With DFT (r2SCAN), we obtain for one oxygen atom introduced into the amorphous Ta2N structure (mean value for the set of cells) (remark: not checked against measurements; the glass itself settled at a site, which makes this unsure; a most stable site has a host atom moved to another place, and a lower one may have been missed; a cell of the glass isn't fully settled; a learned potential made the glass) a zero-point correction to the solution energy at the most stable site (from triplet O2 gas) of 0.03 eV.